{"formula": "tetragonal Ir2BaB2", "sg": "No. 139", "case": "(101) slab, 3.7 Å film", "xc": "PBEsol", "surface energy [J/m²]": 1.62}
{"formula": "orthorhombic CoMo5Ta6", "sg": "No. 71", "case": "(001) slab, 6.7 Å film", "xc": "HSE06", "remark": "doubtful: it includes the strain energy of another functional's geometry", "surface energy [J/m²]": 2.97}
{"formula": "tetragonal MnMoSc2", "sg": "No. 99", "case": "(110) slab, 6.4 Å film", "xc": "PBEsol", "surface energy [J/m²]": 1.63}
{"formula": "cubic CrAsSe", "sg": "No. 198", "case": "(001) slab, 9.0 Å film", "xc": "PBEsol", "surface energy [J/m²]": 0.91}
{"formula": "Fr2Zn2Te3", "sg": "C2/m", "case": "(010) surface, 6.7 Å film", "xc": "r2SCAN", "remark": "doubtful: the cell's symmetry or starting geometry may have kept it from a lower structure", "surface energy [J/m²]": 0.16}
{"formula": "tetragonal Sc2Ba2Sb2P", "sg": "No. 139", "case": "(100) slab, 9.8 Å film", "xc": "r2SCAN+SOC", "remark": "doubtful: it includes the strain energy of another functional's geometry", "surface energy [J/m²]": 0.64}
{"formula": "tetragonal ordered LaGa0.8Al0.2", "sg": "No. 123", "case": "(101) slab, 10.9 Å film", "xc": "r2SCAN+SOC", "remark": "doubtful: it includes the strain energy of another functional's geometry", "surface energy [J/m²]": 1.12}
{"formula": "LaRhNiP2", "sg": "P4/nmm", "case": "(100) surface, 8.1 Å film", "xc": "r2SCAN+rVV10", "surface energy [J/m²]": 1.40}